Simulation summary

Formula; Symmetry; Case; Theory; Remark; Result
CH3CH2CH3* dissociation to CH3CH2CH2* + H* on the NiSi(111) surface exposing both Ni and Si; -; -; rev-vdW-DF2; -; "C-H distance in the transition state (breaking bond) 1.45 Å; magnitude of the transition state's imaginary frequency (rigid slab) 1206 cm-1; net Bader charge on the adsorbate in the transition state -0.30 e; zero-point correction to the forward barrier -0.14 eV"
amorphous InGaZnO4 of low density (4.75 g/cm³); -; O atom (bonded to 2 In, 1 Ga and 1 Zn at 1.90 to 2.30 Å), defect-free, quenched sample 2; r2SCAN with semicore states; "such values missed their lab check; a learned potential made the glass"; quadrupole coupling C_Q of ¹⁷O -1.05 MHz
Br2(ads) on clean Co(0001); -; coverage 1.19 per nm², reacted: split into 2 × Br (on Co), 1 Br-Br bond opened; vdW-DF2; -; shortest bond from adsorbate Br to surface Co 2.60 Å
amorphous multicomponent oxide with In, Ga and Zn cations in a mole ratio of 5:1:6; -; "O atom (bonded to 3 In; 2.72 Å from the defect) at an O vacancy (charge 0; the missing O was bonded to 2 In and 2 Zn; nearest metals Zn at 1.7 Å, In at 1.8 Å, In at 2.0 Å, Zn at 2.4 Å and Zn at 3.1 Å)"; DFT-r2SCAN; "not checked against measurements; a learned potential made the glass; with the core hole its sign may differ"; "initial-state O 1s binding-energy shift (relative to its element's mean in the defect-free film) -0.12 eV; initial-state O 1s binding-energy shift (relative to the same atom without the defect) 0.11 eV"
(-111)-oriented monoclinic HfO2 after surface hydroxylation (2.3 × 10¹⁴ terminal and 2.3 × 10¹⁴ bridging OH groups/cm²); -; "Cl atom (bonded to Si, and to Hf of the surface; Cl-Si 2.26 Å, Cl-surface Hf 2.70 Å) of intact adsorbed SiCl4, coverage 0.76 × 10¹⁴ cm⁻²"; HSE06 ΔSCF on r2SCAN+rVV10 geometries; "not checked against measurements; at best metastable, as a reacted form is lower"; core-level Cl 2p3/2 binding-energy shift (relative to Cl bonded to Si in gaseous SiCl4) -2.56 eV
amorphous In2O3; -; "In atom (with a share of the trapped electrons; neighbours O at 2.11, 2.24, 2.24 and 2.27 Å; nearest metal In at 2.87 Å; 3.12 Å from the defect) at interstitial H (charge -1; as a hydroxyl; nearest metals In at 2.6 Å, In at 2.7 Å, In at 3.0 Å, In at 3.1 Å and In at 3.2 Å)"; DFT-r2SCAN; "a learned potential made the glass; it may ionize in a larger cell; metals trap two of the electrons, and in HSE06 such forms are almost never as stable as charge +1; includes a lasting rearrangement of the glass"; gain of s electrons in the atom's sphere (relative to the same atom without the defect) 0.10
reconstructed, initially clean β-Ga2O3(010) slab with 2 F substituted for each of 5.1 O atoms per nm²; -; 1.37 nm^2 surface supercell; r2SCAN+rVV10; a rebuilt layer, which a real surface needn't reach; shift of the vacuum level from the unmodified surface (against the potential deep in the slab) 0.11 eV
rutile (titanium dioxide); -; lead incorporated on the titanium sublattice; DFT-r2SCAN; this charge state isn't settled; "distance from the Pb atom to its nearest neighbour, O (charge +2) 2.10 Å; displacement of the Pb atom from the lattice site (charge +2) 0.10 Å"
entrance-channel complex of the gas-phase Ga(CH3)3 + Al(CH3)2Cl → Ga(CH3)2Cl + Al(CH3)3 exchange reaction; -; calculated as a singlet; ωB97X-D3(BJ); -; "entropy at 298 K and 1 bar relative to the separated reactants -201.0 J/(mol K); Ga-Al distance (additional bond between the two reactants) 2.55 Å; Ga-Al Mayer bond order (additional bond between the two reactants) 0.24; Ga-C distance (additional bond between the two reactants) 2.20 Å; Ga-C Mayer bond order (additional bond between the two reactants) 0.50; total Hirshfeld charge on the first reactant's atoms 0.08 e"
α-quartz silica; P3_221, no. 154; bromine incorporated on the oxygen sublattice, global-minimum configuration found for each charge state; DFT-r2SCAN; not checked against measurements; "lowest principal value of the elastic dipole (positive if it expands the crystal) (charge +1, Fermi level at the valence band top) 1.8 eV; middle principal value of the elastic dipole (positive if it expands the crystal) (charge +1, Fermi level at the valence band top) 3.8 eV; highest principal value of the elastic dipole (positive if it expands the crystal) (charge +1, Fermi level at the valence band top) 10.5 eV"
MgO; Fm-3m; Cl on O's site, charge +1, no free-carrier scattering; r2SCAN + T-matrix and Boltzmann transport; "this method missed its lab check on dopants that give free carriers; the defect's scattering is probably a little low"; "lattice thermal conductivity at 300 K (1e17 defects/cm³) 53.8 W/(m K); lattice thermal conductivity at 300 K (1e18 defects/cm³) 53.6 W/(m K); lattice thermal conductivity at 300 K (1e19 defects/cm³) 52.2 W/(m K); lattice thermal conductivity at 300 K (1e20 defects/cm³) 43.4 W/(m K); lattice thermal conductivity at 300 K (1e21 defects/cm³) 25.7 W/(m K)"
gaseous AsClBr2; -; name: dibromochloroarsine; ωB97M-V without VV10//ωB97X-D3(BJ); -; dipole moment 1.40 D